Simulation summary

Crystal	Symmetry	Theory	Unscreened intraband plasma energy [eV]	Unscreened plasma energy (minimum over polarisation directions) [eV]	Lowest plasmon frequency [eV]	Plasmonic quality factor −ε1/ε2 at 633 nm	Total solar absorptance of an opaque surface [%]	Visible transmittance T_vis at a film thickness of 10 nm [%]
Y2Pd3CuGe4	P-4m2	r2SCAN meta-GGA	5.28	4.83	15.16	0.62	39	40